DFT results

InGaZnO4 in a low-density amorphous state at 4.75 g/cm³, O atom (bonded to 3 In and 1 Zn at 2.10 to 2.43 Å), defect-free quenched configuration #3 by r²SCAN with semicore states (remark: such values missed their lab check; a learned potential made the glass) → C_Q(¹⁷O) 2.95 MHz